Computed values

Compound  System  Method  Result
wurtzite GaN co-doped with Ca (16.7% of cation sites) and Hf (16.7% of cation sites)  (0001)-oriented film at -2% biaxial strain, single Ga32Ca8Hf8N48 special quasirandom structure, lowest unconstrained polarization-switching path found for 48 formula units  r2SCAN+rVV10  cell volume per cation at the saddle point 25.44 Å^3; c/a ratio at the saddle point 1.664; calculated Eg (at the transition state) 1.83 eV
the transition state of the gas-phase ligand exchange CrO2Cl2 + SiH3N(CH3)2 → CrO2(N(CH3)2)Cl + SiH3Cl  singlet path  ωB97X-D3(BJ)  r(Cr–Cl) for the bond being broken 2.53 angstrom; Mayer bond order of the scissile chromium–chlorine bond 0.50; r(Si–N) for the bond being broken 2.07 angstrom; Mayer bond order of the scissile silicon–nitrogen bond 0.51; length of the forming Cr–N bond 1.96 angstrom; forming-bond Cr-N Mayer BO 0.77